First-principles data

[B3LYP-D4/C-PCM with 12 explicit outer waters] IrCl5(H2O)⁻ (aq), octahedral, doublet: mean bond length from Ir to Cl = 2.357 Å, mean bond length from Ir to water = 2.046 Å, number of hydrogen bonds donated to the outer waters = 2, number of hydrogen bonds accepted from the outer waters = 5
[B3LYP-D4/C-PCM with 12 explicit outer waters] aqueous [IrCl2(H2O)4]²⁺ ion, octahedral, doublet: mean bond length from Ir to Cl = 2.309 Å, mean bond length from Ir to water = 2.037 Å, number of hydrogen bonds donated to the outer waters = 8, number of hydrogen bonds accepted from the outer waters = 0.00